| Formula | Space group | System | Method | Lattice strain perpendicular to the (0001) planes [%] |
|---|---|---|---|---|
| BAlSb2 | R3m | -0.5% biaxial strain in the (0001) plane | GGA-PBE | 0.198 |